Simulation summary

Within rev-vdW-DF2, RuH2(PF3)4 on the (0001) surface of ruthenium precovered with 7.5 oxygen atoms per nm² (supercell area of 1.59 nm²) (remark: an adsorbed state may be short-lived; it may split as it lands) is found to have a shortest bond from adsorbate Ru to surface Ru of 2.87 Å, a minimum adsorbate–surface F–Ru distance of 2.23 Å, a minimum adsorbate–surface P–Ru distance of 2.29 Å, a minimum adsorbate–surface H–Ru distance of 1.79 Å, a longest ruthenium-phosphorus bond length in the adsorbate of 2.58 Å and a longest fluorine-phosphorus bond length in the adsorbate of 1.72 Å.